Crystal; Symmetry; System; Theory; Remark; Result
monoclinic ZrO₂; -; Mg_Zr center, spin-polarized, total moment 0 μB at charge state 0 and 1 μB at charge state -1; DD-r²SCAN; "one charge is never the lowest (negative U); one vibration describes it poorly; the carrier changes its orbital on the way; the host also self-traps holes; such barriers missed their lab check, and real ones can be far lower"; classical barrier for hole capture at charge state -1 (configuration-coordinate diagram) 0.55 eV
hexagonal GaN; -; S_N–Hᵢ, spin-polarized, total moment 0 μB at charge state +2 and 1 μB at charge state +1; DD-r²SCAN; "one charge is never the lowest (negative U); the pair isn't bound at some charges; from an extrapolated curve; such barriers missed their lab check, and real ones can be far lower"; "classical electron-capture energy barrier from the crossing of the configuration-coordinate curves, initial charge +2 0.04 eV; Marcus barrier for electron capture in charge state +2 0.04 eV; non-radiative hole-capture barrier by Marcus theory, starting from charge state +1 1.23 eV"
rhombohedral AlLaO₃; R3̄c, No. 167; V_La center, spin-polarized, total moment 4 μB at charge state +1 and 3 μB at charge state 0; DD-r²SCAN; "the spin is unsure; a real capture probably passes through an excited state; the carrier changes its orbital on the way; from an extrapolated curve; such barriers missed their lab check, and real ones can be far lower"; "classical barrier for hole capture at charge state 0 (configuration-coordinate diagram) 0.04 eV; non-radiative hole-capture barrier by Marcus theory, starting from charge state 0 0.04 eV"
beta-Ga2O3; C2/m; N on O's site next to interstitial H, on the O site with 3 Ga neighbours at a mean 1.87 Å, net spin 1 μB at charge +1 and 0 μB at charge 0, in a metastable form at charge 0; HISS; "one charge is never the lowest (negative U); such barriers missed their lab check, and real ones can be far lower"; "classical electron-capture energy barrier from the crossing of the configuration-coordinate curves, initial charge +1 0.15 eV; Marcus barrier for electron capture in charge state +1 0.15 eV"
diamond cubic Si; Fd-3m; Zn on Si's site next to interstitial C, net spin 0 μB at charge 0 and 1 μB at charge -1, in a metastable form at charge -1; HISS; "it has rearranged away from the named sites; the same atoms are lower as another defect; one charge would lose its carrier to a band; such barriers missed their lab check, and real ones can be far lower"; classical electron-capture energy barrier from the crossing of the configuration-coordinate curves, initial charge 0 0.05 eV
alpha-quartz GeO₂; P3₁21, No. 152; S_O center, total magnetic moment 0 μB for q = +2 and 1 μB for q = +1, metastable configuration at q = +1; DFT-r2SCAN; "it has rearranged away from the named sites; the same atoms are lower as another defect; the carrier changes its orbital on the way; from an extrapolated curve; such barriers missed their lab check, and real ones can be far lower"; classical electron-capture energy barrier from the crossing of the configuration-coordinate curves, initial charge +2 0.08 eV
cubic diamond (C); -; Li_C center, spin-polarized, total moment 1 μB at charge state -2 and 0 μB at charge state -3; DFT-r2SCAN; "an unsure charge correction; the carrier changes its orbital on the way; such barriers missed their lab check, and real ones can be far lower"; "classical electron-capture energy barrier from the crossing of the configuration-coordinate curves, initial charge -2 0.06 eV; Marcus barrier for electron capture in charge state -2 0.15 eV"
sphalerite-type CdTe; -; Cr_Cd center, spin-polarized, total moment 3 μB at charge state +1 and 4 μB at charge state 0; DD-r²SCAN; "from an extrapolated curve; such barriers missed their lab check, and real ones can be far lower"; "classical electron-capture energy barrier from the crossing of the configuration-coordinate curves, initial charge +1 1.97 eV; Marcus barrier for electron capture in charge state +1 2.18 eV; classical barrier for hole capture at charge state 0 (configuration-coordinate diagram) 0.00 eV; non-radiative hole-capture barrier by Marcus theory, starting from charge state 0 0.00 eV"
rutile SnO2; P42/mnm; S on O's site, net spin 1 μB at charge +1 and 0 μB at charge 0; HISS; "one charge is never the lowest (negative U); such barriers missed their lab check, and real ones can be far lower"; "classical electron-capture energy barrier from the crossing of the configuration-coordinate curves, initial charge +1 0.64 eV; Marcus barrier for electron capture in charge state +1 0.55 eV; classical barrier for hole capture at charge state 0 (configuration-coordinate diagram) 0.17 eV; non-radiative hole-capture barrier by Marcus theory, starting from charge state 0 0.15 eV"
alpha-Al2O3; R-3c; La on Al's site next to a vacancy of O, net spin 1 μB at charge +1 and 0 μB at charge 0; HISS; such barriers missed their lab check, and real ones can be far lower; "classical electron-capture energy barrier from the crossing of the configuration-coordinate curves, initial charge +1 1.24 eV; Marcus barrier for electron capture in charge state +1 1.07 eV"
α-quartz SiO₂; -; C_Si–Hᵢ, total magnetic moment 1 μB for q = 0 and 0 μB for q = -1, metastable configuration at q = -1; DFT-r2SCAN; "it has rearranged away from the named sites; one charge is never the lowest (negative U); such barriers missed their lab check, and real ones can be far lower"; "classical electron-capture energy barrier from the crossing of the configuration-coordinate curves, initial charge 0 0.07 eV; Marcus barrier for electron capture in charge state 0 0.05 eV; classical barrier for hole capture at charge state -1 (configuration-coordinate diagram) 2.19 eV; non-radiative hole-capture barrier by Marcus theory, starting from charge state -1 1.35 eV"
monoclinic HfO₂; -; W_Hf–V_O, O site in a shell of 3 Hf, mean radius 2.08 Å, charge states -2 and -3 with net moments of 2 μB and 1 μB respectively; HISS; "the spin is unsure; such barriers missed their lab check, and real ones can be far lower"; "classical electron-capture energy barrier from the crossing of the configuration-coordinate curves, initial charge -2 0.00 eV; Marcus barrier for electron capture in charge state -2 0.00 eV"